Simulation summary

α-cristobalite SiO2(101) terminated by 4.9 non-geminal single silanol groups per nm², reaction O-HfCl3* + H2Se → O-HfCl2(SeH)* + HCl (co-reactant's ligand exchange; following O-H* + HfCl4 → O-HfCl3* + HCl; the grafted Hf is bonded to one O and one OH of the surface), slab model with a 1.63 nm² lateral cell by r2SCAN+rVV10 (remark: not checked against measurements) => reactant adsorption energy (negative if bound) -0.51 eV, E(separated products) − E(separated reactants) 0.61 eV, energy of the separated products relative to the separated reactants, at the best site found 0.54 eV, reaction energy to the adsorbed product state, referenced to the separated reactants, before desorption 0.26 eV, desorption energy of the volatile product 0.35 eV
Si(110):H, reaction GeH3(g) + H* → GeH4(g) (abstraction by a radical) at a surface Si atom, slab model with a 1.25 nm² lateral cell by r2SCAN+rVV10 (remark: not checked against measurements) => reactant adsorption energy (negative if bound) -0.18 eV, E(separated products) − E(separated reactants) -0.26 eV, reaction energy to the adsorbed product state, referenced to the separated reactants, before desorption -0.42 eV, desorption energy of the volatile product 0.15 eV
Ge(100)-2×1 covered by OH and H (one each per dimer), same-side OH arrangement along the dimer row, reaction O-H* + SiH3(NiPr2) → O-SiH3* + HNiPr2 (first ligand exchange), slab model with a 1.28 nm² lateral cell by ωB97M-V//r2SCAN+rVV10 (remark: not checked against measurements) => reactant adsorption energy (negative if bound) -0.78 eV, E(separated products) − E(separated reactants) -0.72 eV, energy of the separated products relative to the separated reactants, at the best site found -0.80 eV
4H-SiC(0001), with one OH on each top Si atom, reaction O-H* + HfCl4 → O-HfCl3* + HCl (first ligand exchange), slab model with a 0.98 nm² lateral cell by HSE06-D3(BJ)//r2SCAN+rVV10 (remark: not checked against measurements; on the hexagonally stacked one of this polytype's two terraces) => reactant adsorption energy (negative if bound) -1.27 eV, E(separated products) − E(separated reactants) -1.19 eV, reaction energy to the adsorbed product state, referenced to the separated reactants, before desorption -1.58 eV, desorption energy of the volatile product 0.39 eV
fluorinated α-Al2O3(0001), with 15.3 bridging F per nm², etch step *AlF3 + HCl(g) → *AlF3-Cl + H (on 1 O) (HCl splitting its H-Cl bond), periodic surface cell, 1.37 nm² in area by HSE06-D3(BJ)//r2SCAN+rVV10 (remark: not checked against measurements) => reactant adsorption energy before reaction (negative means binding) -0.18 eV
Si0.5Ge0.5(100)-(2×1), with one Cl on each dimer atom, etch step (*Ge)(*GeCl)(*Si)SiCl + HCl(g) → (*Ge)(*GeCl)SiCl2 + *SiH (HCl breaking the Si-Si back bond), 1.22 nm² cell by HSE06-D3(BJ)//r2SCAN+rVV10 (remark: not checked against measurements; one random arrangement of the alloy) => reactant adsorption energy before reaction (negative means binding) -0.17 eV, E(product) − E(separated reactants) -0.02 eV
clean iridium (111) surface, reaction H2O → OH* + H* (dissociative adsorption), slab model with a 1.02 nm² lateral cell by rev-vdW-DF2//r2SCAN+rVV10 (remark: not checked against measurements) => reactant adsorption energy (negative if bound) -0.48 eV, energy of the product relative to the separated reactants -0.04 eV, E(product, best site found) − E(separated reactants) -0.10 eV
GaN(10-10), with one NH2 on each top Ga and one H on each top N, reaction N-GaMe2* + NH3 → N-GaMe(NH2)* + CH4 (co-reactant's ligand exchange; following N-H* + GaMe3 → N-GaMe2* + CH4; the grafted Ga is bonded to one N and one NH2 of the surface), 0.99 nm² cell by RPBE//r2SCAN+rVV10 (remark: not checked against measurements) => reactant adsorption energy (negative if bound) -0.08 eV, E(separated products) − E(separated reactants) -0.54 eV, energy of the separated products relative to the separated reactants, at the best site found -0.71 eV, reaction energy to the adsorbed product state, referenced to the separated reactants, before desorption -0.36 eV, desorption energy of the volatile product -0.18 eV